First-principles data

According to r2SCAN meta-GGA, the (321) Co4Ti4Ge7 surface (space group I4/mmm) (spin polarization neglected) has a γ_surf of 1.76 J/m². According to r2SCAN meta-GGA, the (001) surface of V3B4 (space group Immm) has a γ_surf of 3.80 J/m². According to r2SCAN meta-GGA, the (11-21) Nb5N6 surface (space group P6_3/mcm) has a γ_surf of 2.27 J/m². At the r2SCAN meta-GGA level, the (110) half-Heusler NiYSb surface (spin polarization neglected) shows a γ_surf of 1.36 J/m². According to r2SCAN meta-GGA, the (0001) GaTa2C MAX phase surface has a γ_surf of 2.48 J/m². At the DFT (PBEsol) level, the (110) A15 IrTi3 surface shows a γ_surf of 2.28 J/m². At the r2SCAN meta-GGA level, the (110) AlZn2AgS4 surface (space group I-4) shows a γ_surf of 0.79 J/m². At the r2SCAN meta-GGA level, the (10-11) surface of Mn2Al5 (space group P63/mmc) shows a γ_surf of 1.59 J/m². According to r2SCAN meta-GGA, the (10-11) gamma2-Al8Cr5 surface has a γ_surf of 1.34 J/m². At the r2SCAN meta-GGA level, the (131) CoMnB3 surface (space group Cmcm) shows a γ_surf of 1.62 J/m². According to r2SCAN meta-GGA, the (210) Mg2Si2As3P surface (space group C2) has a γ_surf of 0.79 J/m². At the r2SCAN meta-GGA level, the (010) Ga2Si2O7 surface (space group P-1) shows a γ_surf of 0.51 J/m².